Calculated properties

amorphous In-Ga-Zn-O (In:Ga:Zn = 1:1:2), O atom (of those within 4 Å) whose 1s level changes most at an O vacancy (charge 0)
functional: r²SCAN ΔSCF
remark: not checked against measurements; a learned potential made the glass; some sites may ionize in a larger cell; some sites aren't minima in HSE06; some sites include a lasting rearrangement of the glass
mean O 1s binding energy of the 3 sites bound to 1 In, 1 Ga and 1 Zn minus that of all O atoms in the defect-free film: -0.17 eV
mean O 1s binding energy of the 7 sites bound to 1 In, 1 Ga and 2 Zn minus that of all O atoms in the defect-free film: 0.04 eV

amorphous gallium-zinc oxide (1:2 Ga:Zn), O atom (neighbours Zn at 1.95 Å (which has 4 O), Zn at 1.98 Å (3 O), Ga at 2.00 Å (4 O), Zn at 2.10 Å (4 O); 2.28 Å from the defect) at an O vacancy (charge 0; the missing O was bonded to 2 Ga and 2 Zn; nearest metals Ga at 1.5 Å, Zn at 1.5 Å, Ga at 1.9 Å, Zn at 2.9 Å and Ga at 3.5 Å)
functional: LAK ΔSCF on r²SCAN geometries
remark: not checked against measurements; a learned potential made the glass
oxygen 1s core-level binding energy minus its mean value in the film without defects: -0.50 eV

amorphous gallium-zinc oxide (2:1 Ga:Zn), O atom (neighbours Ga at 1.86 Å (which has 4 O), Ga at 2.03 Å (4 O), Zn at 2.03 Å (5 O), Zn at 2.07 Å (5 O); 3.77 Å from the defect) at an O vacancy with one H 3.6 Å away (charge -1; as H on metal; the missing O was bonded to 2 Ga and 1 Zn; the metals nearest to the vacant site are Ga at 1.5 Å, Ga at 1.6 Å, Zn at 2.1 Å, Ga at 3.2 Å and Ga at 3.2 Å)
functional: HSE06 ΔSCF on r²SCAN geometries
remark: not checked against measurements; a learned potential made the glass; metals trap two of the electrons; includes a lasting rearrangement of the glass; without the cell's charged background, about 0.2 eV higher per unit of positive charge
oxygen 1s core-level binding energy minus its mean value in the film without defects: -0.39 eV

hydroxyl-covered anatase TiO2(001) with a terminal OH density of 4.7 × 10¹⁴ cm⁻², O atom (in CH3O3S; bonded to S, and to Ti of the surface; one of 2 alike) of the adsorbed product of the step OH* + MeSO3H → O3SMe* + H2O, adsorbed at a surface density of 0.78 × 10¹⁴ per cm²
functional: PBEsol ΔSCF on r²SCAN+rVV10 geometries
remark: not checked against measurements; the real surface's full reconstruction is left out; the product may have lower forms
O 1s binding energy shift relative to O bonded to S in gas-phase methanesulfonic acid: -0.73 eV

SiO2 on the polar faces of 4H-SiC (model 3), O atom (bonded to 2 Si at 1.64 to 1.66 Å with an angle of 135°; 2.6 Å from the defect's centre; 1.7 Å into the amorphous SiO2 from the interface at the C face (000-1) of 4H-SiC) at an O vacancy (charge 0; 1.7 Å into the amorphous SiO2 from the interface at the C face (000-1) of 4H-SiC) in a stack
functional: PBEsol ΔSCF on HSE06 geometries
remark: atoms' shifts narrowly missed their lab check; one small model of the interface
XPS binding-energy shift of O 1s from the same atom's defect-free value: -0.32 eV
initial-state component of the O 1s CLS vs. the same atom in the defect-free cell: -0.12 eV
final-state contribution to the O 1s core-level shift relative to the same atom without the defect: -0.20 eV

clean Ge(100)-p(2×2) surface with asymmetric dimers, O atom (bonded to 2 H, and to Ge of the surface) of intact adsorbed H2O, adsorbed at a surface density of 0.78 × 10¹⁴ per cm²
functional: r²SCAN ΔSCF on r²SCAN+rVV10 geometries
remark: not checked against measurements
XPS chemical shift of O 1s vs. O bonded to 2 H in H2O(g): -0.80 eV
O 1s XPS shift due to initial-state effects, relative to O with 2 bonded H neighbors in H2O vapor: 2.71 eV
final-state contribution to the O 1s core-level shift relative to O bonded to 2 H in gas-phase H2O: -3.51 eV

amorphous ZrO2 on amorphous Al2O3, O atom (bonded to 3 Zr at 2.05 to 2.11 Å; 2.3 Å from the defect's centre; 1.6 Å into the amorphous ZrO2 from the interface) at an O vacancy (charge -1; spin moment 1 μB; 1.9 Å into the amorphous ZrO2 from the interface) in a stack
functional: PBEsol ΔSCF on HSE06 geometries
remark: atoms' shifts narrowly missed their lab check; one small model of the interface; the mean of any spin-split line
XPS binding-energy shift of O 1s from the same atom's defect-free value: -0.24 eV

SiO2 on Si(110), O atom (bonded to 2 Si at 1.62 to 1.64 Å with an angle of 135°; 3.7 Å from the defect's centre; 0.2 Å into the amorphous SiO2 from the interface) at interstitial H (charge +1; 1.7 Å into the Si from the interface) in a stack
functional: HSE06 ΔSCF
remark: atoms' shifts narrowly missed their lab check; one small model of the interface
XPS binding-energy shift of O 1s from the same atom's defect-free value: 0.63 eV